Computed values

monoclinic ordered In0.5Al0.5Te (space group Cm, #8), +3% uniaxial deformation along [100] by GGA-PBEsol -> volume 30 Å3/atom
triclinic C14H8AuP6O2 (space group P-1, #2), pressure: 3 GPa by r2SCAN+D3(BJ) -> D(E) averaged from about 0.4 eV below to about 0.4 eV above EF 0.084 states/eV per atom
monoclinic ThZrTiO6 (space group Cm, #8), -0.8% uniaxial deformation along [100] by HSE -> unit-cell edge length a 10.18 Å, b-axis lattice constant 3.895 Å, c-axis length 7.129 Å, density ρ 6.298 g/cm³, average nearest-neighbour interatomic distance 1.990 Å, shortest center-to-vertex distance in the Th coordination polyhedron 2.305 Å
monoclinic Sr2Li2TiSe5 (space group C2/m, #12) by r²SCAN -> density ρ 4.397 g/cm³, average nearest-neighbour interatomic distance 2.639 Å, unit-cell edge length a 13.65 Å, b-axis lattice constant 4.015 Å, c-axis length 10.13 Å, conventional unit cell angle β 120.7 °
Ba2AlO3Br (space group P4/nmm) by MS1 -> CBM effective mass 0.53 m₀
hexagonal WTa2S4Se2 (space group P-6m2, #187), (0001) in-plane biaxial strain of -1.5% by r2SCAN+D3(BJ) -> ε⊥ (normal to the (0001) plane) 0.408 %
tetragonal Ta2VW3 (space group P4/mmm, #123) by PBEsol+DMFT -> largest screened d-shell local moment in the paramagnetic phase 0.141 Bohr magnetons, maximum instantaneous local moment of a d shell 1.782 Bohr magnetons, mass enhancement m*/m 1.048
rhombohedral Pb2AuO2I (space group R-3m, #166) by r²SCAN -> θD^el 118.4 K
orthorhombic Co2NiAgAl4 (space group Pmm2, #25), at the lattice parameters of Co2NiCuAl4 by r²SCAN -> bulk modulus K 221 GPa
rhombohedral CuAgIrBr6 (space group R3, #146) by rVV10 (remark: doubtful: the smearing may have much effect on the result) -> spin polarization near the Fermi level -39.86 %, maximum local spin moment 0.299 Bohr magnetons
trigonal PdGe4 (space group P3_121, #152) by GGA-PBEsol -> formation energy from the elements -0.1 eV atom⁻¹
K2SrCd2Te4 (space group C2/m), -2.4% biaxial strain in the (010) plane, other dimensions held by PET-OMat-S (machine-learned potential) -> ΔE vs. the undeformed cell 5.380 meV/atom, average of the two in-plane principal stresses (tension taken as positive) -1.010 GPa